{"formula": "MgO", "case": "(110) slab, t_film = 4.5 Å", "xc": "SevenNet-l3i5+D3(BJ) (machine-learned potential)", "specific surface energy [J/m2]": 2.7, "measured": "MgO (Fm-3m): mean surface energy = 1 J/m² (298 K, in vacuum)"}
{"formula": "rhombohedral perovskite BiAlO3", "case": "neutral oxygen vacancy, supercell of 40 atoms", "xc": "DFT-PBEsol", "calculated largest spacing between adjacent energy levels near the Fermi level [eV]": 1.218, "calculated energy separation between the highest filled and lowest empty states [eV]": 0.830}